{"formula": "reaction Ni(CH2CHCH2)(Cp)* → Ni(Cp)* + CH2CHCH2* on Ni/Si-terminated NiSi(111) precovered with 3.5 CH3 per nm²", "case": "1.16 nm² surface supercell", "xc": "rev-vdW-DF2", "remark": "the layer rearranges into a higher form than its reference, and a lower one may exist; DFT didn't follow the whole path", "TS Ni···C distance (bond cleavage) [Å]": 2.08, "ν_imag of the transition state (magnitude, slab frozen) [cm^-1]": 53, "q_ads(TS), net Bader charge [e]": -0.84, "ZPE correction to Ea,fwd [eV]": -0.05}